Calculated properties

HISS gives an In vacancy near the interface of Al$_{2}$O$_{3}$ on cation-terminated In$_{0.5}$Ga$_{0.5}$As(001) (6.4 Å into the In0.5Ga0.5As from interface 2, the lower cation-terminated (001) face of In0.5Ga0.5As against Al2O3, at a site bonded to 4 As) (remark: one site in one model; a metastable level in HSE06; the defect moves or rebonds away from this site; the same calculation in HSE06 missed its lab check) an E$_{t}$ − E$_{v}$ (+3/+2), In$_{0.5}$Ga$_{0.5}$As of 0.80 eV and an E$_{t}$ − E$_{v}$ (0/-1), In$_{0.5}$Ga$_{0.5}$As of 0.40 eV.